First-principles data

r²SCAN predicts that B2 Ca1 Ir1 O6 [R-3] has an effective hole mass parallel to the ab plane of 7.8 mₑ and a mh* along c of 8.5 mₑ.

r²SCAN+rVV10 predicts that TlBaVS4 [P21/m] has a hole eff. mass (b direction) of 0.54 mₑ, a valence-band hole effective mass at an angle of 20° to a of 3.4 mₑ and a mh* (20° from c*) of 7.7 mₑ.

r²SCAN gives Am1 Nb1 O6 Sr2 [P2_1/c] a hole eff. mass (b direction) of 3.7 mₑ, an effective mass of holes at an angle of 3° to [10−1] of 5.7 mₑ and a m* of holes at 22° from the normal to (100) of 7.2 mₑ.

r²SCAN+rVV10 predicts that TlCdI3 (thallium cadmium triiodide) [Pnma] has a hole eff. mass (b direction) of 0.58 mₑ, a hole effective mass along the a axis of 1.0 mₑ and a mh* along c of 3.1 mₑ.

r²SCAN+rVV10 predicts that Br6 Cd1 Os1 [C2/m] has a hole effective mass along [101] of 0.64 mₑ, a hole eff. mass (b direction) of 21 mₑ and a hole effective mass along [10−1] of 40 mₑ.

r²SCAN predicts that Bi25O38 [P1] has an effective mass of holes at an angle of 7° to [1−10] of 21 mₑ and an effective mass of holes at an angle of 8° to [110] of 39 mₑ.

r²SCAN+rVV10 predicts that UCl2F2 [C2/m] has a hole eff. mass (b direction) of 12 mₑ and a hole effective mass along the a axis of 19 mₑ.

r²SCAN+rVV10 gives Au1 Rb1 S3 Zr1 [P2_1/m] a hole eff. mass (b direction) of 0.43 mₑ, a valence-band hole effective mass at an angle of 5° to a of 2.1 mₑ and a mh* (5° from c*) of 5.6 mₑ.

r²SCAN gives Cr3 K2 O10 [P2_1/c] a mh* (7° from c*) of 16 mₑ.

r²SCAN+U predicts that Co1 O8 Se2 Sr1 [R-3] has an effective hole mass parallel to the ab plane of 3.8 mₑ.

r²SCAN+rVV10 gives Bi2 Rb3 Se6 U1 [C2/m] a hole eff. mass (b direction) of 46 mₑ.

r²SCAN predicts that Co1 In1 S3 Ti1 [P2_1/m] has a m* of holes at 2° from the normal to (100) of 1.7 mₑ, a hole eff. mass (b direction) of 2.3 mₑ and a mh* (2° from c) of 7.5 mₑ.

r²SCAN+rVV10 predicts that wurtzite indium arsenide [P6_3mc] has an effective hole mass parallel to the ab plane of 0.57 mₑ and a mh* along c of 0.84 mₑ. In experiments on InAs (F-43m), the hole mass is 0.41 m_e (mean value). In experiments on InAs (phase not stated), the hole mass is 0.4 m_e (4 K).

r²SCAN+rVV10 predicts that Cl6 K1 Na2 Pr1 [R3] has an effective hole mass parallel to the ab plane of 15 mₑ and a mh* along c of 27 mₑ.

r²SCAN+rVV10 gives C12H20O5 [C2] a hole effective mass along the a axis of 1.9 mₑ, a hole eff. mass (b direction) of 15 mₑ and a mh* (⊥ ab plane) of 45 mₑ.

r²SCAN+rVV10 gives As1 Ba1 F1 Se2 [P-1] an effective mass of holes at an angle of 3° to [1−10] of 1.8 mₑ, an effective mass of holes at an angle of 5° to [110] of 3.7 mₑ and a mh* (⊥ ab plane) of 28 mₑ.